DFT results

Within r²SCAN+rVV10, manganese gold niobium sulfide (MnAuNbS4) [P-3m1, #164] is found to have a D_calc of 6.03 g/cm3, an E_hull (compound itself excluded from the hull) of 22 meV per atom, an atomization energy per atom of 4.63 eV atom⁻¹ and an electronic DOS g(E_F) of 0.34 per eV per atom.
lanthanum cobalt boride (LaCo4B) [P6/mmm, #191] was studied in DFT (r2SCAN), where its modulus of elasticity in shear equals 61 GPa and its Young's modulus (Y) equals 160 GPa.
lanthanum technetium oxide (La2Tc3O9) [C2/c, #15] was studied in hybrid DFT (HSE06), where its highest magnetic moment on any atom equals 1.53 Bohr magnetons, its saturation magnetic polarisation J_s equals 0.00 T and its E(lowest non-FM order) − E(FM) equals -244 meV per magnetic atom.
Within DFT (r2SCAN), manganese molybdenum nitride (Mn3MoN4) [C2/m, #12] is found to have an atomic volume of 10 Å^3/atom.
intermetallic Co2IrSn [P-3, #147] was studied in DFT (r2SCAN) (remark: the magnetic order is undecided), where its highest magnetic moment on any atom equals 1.93 Bohr magnetons, its saturation magnetic polarisation J_s equals 0.72 T, its unsigned degree of spin polarisation at E_F equals 32 % and its E(lowest non-FM order) − E(FM) equals 0.0 meV per magnetic atom.
Within PBEsol+DMFT at 600 K with a fixed double counting, intermetallic Ni2Pd3 [R-3m, #166] (double counting: fixed, bands: pbesol, kelvin: 600) is found to have a relative DMFT spectral weight of the magnetic ions at the poorer gap edge (taken as 0 for no gap or a gap set by a wide band) of 0.00 %.
tantalum chromium carbide (TaCrC) [P4/nmm, #129] (spin polarization neglected) was studied in DFT (r2SCAN), where its D_calc equals 11.88 g/cm3, its atomization energy per atom equals 6.62 eV atom⁻¹ and its electronic DOS g(E_F) equals 0.454 per eV per atom.
Within DFT (r2SCAN), titanium niobium sulfide (Ti2Nb7S14) [Cmcm, #63] (remark: the magnetic order is undecided) is found to have a magnetic moment of 0.1 μB per atom.
Within DFT (r2SCAN), titanium indium germanide (TiIn2Ge) [Pmmn, #59] is found to have a magnetic moment of 0.0 μB per atom.
Within r²SCAN+rVV10, Ca5CAs2 [Pbam, #55] is found to have an atomic volume of 25 Å^3/atom.
Cs3CdO2(NO3) [P-1] was studied in DFT (r2SCAN), where its atomic volume equals 22 Å^3/atom.
Ag3Ga2P3 [P63] was studied in r²SCAN+rVV10, where its atomic volume equals 20 Å^3/atom.
intermetallic FeIrGa [Imm2, #44] was studied in r²SCAN+rVV10, where its atomic volume equals 13 Å^3/atom.
Within DFT (r2SCAN), aluminum titanium nitride (AlTi2N3) [I4/mmm, #139] is found to have a D_calc of 4.99 g/cm3, an E_hull (compound itself excluded from the hull) of 136 meV per atom, an atomization energy per atom of 6.26 eV atom⁻¹ and an electronic DOS g(E_F) of 0.27 per eV per atom.
Within diffusion Monte Carlo on cohesion (with LDA's fixed nodes), gamma-Si3N4 [Fd-3m] is found to have a diffusion Monte Carlo cohesive energy of 5.90 eV atom⁻¹. In experiments on Si3N4 (hexagonal), the cohesive energy is 5.93 eV per atom (atomization energy from thermochemical data at 298 K).
Within r²SCAN+rVV10, silver beryllium tin sulfide (Ag2Be2SnS5) [P-3m1, #164] is found to have a magnetic moment of 0.0 μB per atom.
Within DFT (r2SCAN), Sc3Ge2 [I4/mcm] (remark: the magnetic order is undecided) is found to have a magnetic moment of 0.2 μB per atom.
lithium rhodium sulfide (LiRhS2) [Fd-3m, #227] was studied in r²SCANh, where its theoretical E_gap equals 2.0 eV.
Within r²SCAN+U+rVV10, nickel cobalt tin oxide (NiCo2SnO6) [R3, #146] is found to have a D_calc of 6.62 g/cm3 and an E_hull (compound itself excluded from the hull) of 66 meV per atom.
CaMgCoSnS4 [P3m1, #156] was studied in DFT (r2SCAN), where its D_calc equals 3.47 g/cm3, its E_hull (compound itself excluded from the hull) equals 64 meV per atom, its atomization energy per atom equals 4.17 eV atom⁻¹ and its electronic DOS g(E_F) equals 0.07 per eV per atom.
Ca2Cu3Mn3Ti2Tc6O24 [P1] was studied in r²SCAN+U, where its highest magnetic moment on any atom equals 4.07 Bohr magnetons, its saturation magnetic polarisation J_s equals 0.11 T and its E(lowest non-FM order) − E(FM) equals -150 meV per magnetic atom.
Within r²SCAN+rVV10, PtSb2S4 [P-1, #2] is found to have a formation enthalpy of -0.3 eV atom⁻¹.
CoZn2In [Cmcm] was studied in DFT (r2SCAN), where its magnetic moment equals 0.0 μB per atom.
Within DFT (r2SCAN), ScBN2 [I-42d, #122] is found to have an incompressibility of 236 GPa.